crystal  space group  system  theory  remark  result
C8O4Te2  Pnnm  -  r2SCAN+D3(BJ)  -  hole mass (harmonic mean over directions) 0.650 m_e
GeSc2Te4  I-4  on the lattice of GeIn2Te4  PBEsol  -  hole mass (harmonic mean over directions) 0.701 m_e
Pb₅GeO₈  No. 2  -  r2SCAN+rVV10  doubtful  hole mass (harmonic mean over directions) 2.197 m_e
C10H8Br2F2N2Pd  P-1  -  rVV10  doubtful  hole mass (harmonic mean over directions) 3.295 m_e
Na₆Cs₃SbAs₂O₁₂  No. 23  [010], [001] shear strain component = +3%  r2SCAN  doubtful  hole mass (harmonic mean over directions) 2.307 m_e
Pb₃STeSe  No. 12  (100) in-plane biaxial strain of +2.4%  LDA  doubtful: the gap is so narrow that the bands may be inverted  hole mass (harmonic mean over directions) 0.139 m_e
hexagonal Be₃N₂  -  (0001) in-plane biaxial strain of -1.5%  rMS-RPBEl  -  hole mass (harmonic mean over directions) 0.777 m_e; energy relative to the unstrained cell 6.053 meV/atom; mean in-plane stress, positive in tension -9.069 GPa
rhombohedral TaBiBa₂O₆  -  [11̄00], [0001] shear strain component = +2.4%  r2SCAN  doubtful  hole mass (harmonic mean over directions) 0.406 m_e
SnSeO  P31  -1% biaxial strain in the (0001) plane  PBEsol  -  hole mass (harmonic mean over directions) 1.355 m_e; energy relative to the unstrained cell 0.686 meV/atom; mean in-plane stress, positive in tension -0.338 GPa
HfAc₂N₂S₂  No. 139  -1.5% uniaxial strain parallel to [001]  r2SCAN  -  hole mass (harmonic mean over directions) 0.384 m_e; energy relative to the unstrained cell 2.473 meV/atom; uniaxial stress, positive in tension -2.582 GPa
CrNaTe₂  No. 164  -  PBEsol  doubtful: the gap is so narrow that the bands may be inverted  hole mass (harmonic mean over directions) 0.302 m_e
C₂H₆Cl₅SeTa  No. 36  -  rev-vdW-DF2  -  hole mass (harmonic mean over directions) 5.830 m_e
Sr3Sb2O8  R-3m  -  mTASK  doubtful  hole mass (harmonic mean over directions) 3.666 m_e
PbSrSCl₂  No. 10  cell parameters taken from SrCaSCl₂  TASK  -  hole mass (harmonic mean over directions) 1.439 m_e
NiAs-type MgTe  No. 194  -  PBEsol  -  hole mass (harmonic mean over directions) 0.294 m_e
MnNaCs₂ClF₅  No. 107  -  r2SCAN  -  hole mass (harmonic mean over directions) 6.261 m_e; largest spin moment on one atom 3.707 μB